Task: estimate the DFT-PBEsol result for Ba2AuO2I [R-3m].
Answer: incompressibility 43 GPa

Q: What does DFT (LDA) give for Ta2WZrSe8 [P3m1]?
A: The DOS within ~0.4 eV of E_F is 0.468 states/eV per atom.

Task: estimate the DFT-PBEsol result for Ni3Zn3Si [R-3m].
Answer: C44 46.20 GPa, Poisson's ratio (Voigt–Reuss–Hill average) 0.356, polycrystalline longitudinal elastic wave velocity v_l 5.425 km s⁻¹, transverse elastic wave velocity in the polycrystal 2.564 km s⁻¹ and θ_D^el 370.3 K

Task: estimate the r2SCAN+rVV10 result for Ca2Ga2Al2Se7S [Pm].
Answer: average volume per atom 25.5 Å³ per atom

Task: estimate the DFT-PBEsol result for HfTa3Pd2Si4 [Cm].
Answer: average volume per atom 15.2 Å³ per atom

Q: What does DFT-r2SCAN give for W3MoRu2 [Cmmm]?
A: The ΔH_f is 0.19 eV/atom.

Task: estimate the DFT-HSE06 result for Sc3S2 [R-3m] (+6.75% shear deformation between [11-20] and [0001]) (remark: without LO-TO splitting).
Answer: top zone-centre optical mode 370 cm^-1

Q: What does PET-MAD-S 1.6 (machine-learned potential) give for BaCdIn3 [I-4m2] (-2% [100] uniaxial strain)?
A: The frequency of the lowest Γ-point optical mode (negative values denote imaginary frequencies) is 31.14 cm^-1.

Task: estimate the r2SCAN0 result for HgZn4S5 [I-4] (biaxial ε_∥ = +0.8%, (001) plane).
Answer: calculated electronic band gap 3.46 eV

Task: estimate the WC result for L12 TaRh3.
Answer: calculated electronic band gap 0.00 eV

Q: What does mBEEF give for RbSrIrH6 [F-43m]?
A: The conduction-band effective mass is 0.71 m0.

Q: What does DFT-HSE06 give for Hf2Ti2In [Immm]?
A: The calculated electronic band gap is 0.00 eV.

Task: estimate the DFT-PBEsol result for CsNaMg2As2 [P4mm].
Answer: frequency of the lowest Γ-point optical mode (negative values denote imaginary frequencies) 61.16 cm^-1

Q: What does MACE-MPA-0 (machine-learned potential) give for HfAg5 [P4/mmm] (+2% biaxial strain in the (001) plane, other dimensions held)?
A: The frequency of the lowest Γ-point optical mode (negative values denote imaginary frequencies) is 49.59 cm^-1.

Q: What does vdW-DF-cx give for Na2Pt3Se4 [Fmmm]?
A: The average volume per atom is 22.5 Å³ per atom.

Q: What does DFT-PBEsol give for Cu2O [Cmcm]?
A: The E − E(Pn-3m) is 95.28 meV/atom.

Q: What does evGW0@r2SCAN give for CsScCdI6 [P312]?
A: The calculated minimum direct energy gap is 4.784 eV.

Q: What does DFT-PBEsol give for SnSi7 [Amm2]?
A: The θ_D^el is 494.1 K.

Q: What does PBEsol+DMFT give for NiGe2 [Pnnm]?
A: The highest long-lived on-site d-electron moment in the paramagnetic (PM) phase is 0.036 μ_B, the maximum instantaneous local moment of a d shell is 0.995 μ_B and the quasi-particle mass in units of the bare band mass is 1.097.

Q: What does rev-vdW-DF2 give for SnGe3Si6 [Imm2] (remark: doubtful: the gap is so narrow that the bands may be crossed or inverted)?
A: The calculated minimum direct energy gap is 0.096 eV.

Task: estimate the vdW-DF3-opt1 result for Mo2WB6 [R-3m].
Answer: average volume per atom 8.7 Å³ per atom

Q: What does DFT-r2SCAN give for Cd2Si2PSbAs2 [C2]?
A: The ΔH_f is -0.15 eV/atom.

Q: What does TASK give for Ga3Al2AsSb4 [R3m]?
A: The calculated minimum direct energy gap is 0.204 eV.

Task: estimate the vdW-DF-cx result for Hf5ZrRh4Cu2 [I4/mmm].
Answer: calculated electronic band gap 0.00 eV